Simulation summary

Formula & Space group & Case & Functional & Remark & net magnetization [Bohr magnetons per atom] \\
\hline
MnFe₈Pt₃Pd₄ & P4mm & on the lattice of MnFe8Co3Pd4 & HSE12s & doubtful: it relaxed to a cell whose proportions differ from the given one's by over 8% & 2.21 \\